Simulation summary

When Co2Al2S5 in I-4m2 is calculated with r²SCAN+rVV10, the net moment is 0.00 μB per atom.

We ran r²SCAN+rVV10 on Y2ZrGeSe6 in P-1, No. 2 and found that its density is 5.55 g/cm³, its energy above competing phases is 41 meV/atom and its cohesive energy is 5.07 eV/atom.

When CoPd2Au6Cd9 in C2/m, No. 12 (double counting: fixed, bands: r2scan, kelvin: 600) is calculated with r²SCAN+DMFT at 600 K with a fixed double counting, the magnetic ions' share of the states at the poorer edge of the gap by DMFT, taken as 0 if there is no gap or a wide band sets it is 0.00 %.

We ran r2SCAN on MnCo2Ge2 in P-3m1 and found that its density is 7.91 g/cm³, its energy above competing phases is 140 meV/atom, its cohesive energy is 4.17 eV/atom and its states at Fermi level is 0.50 per eV per atom.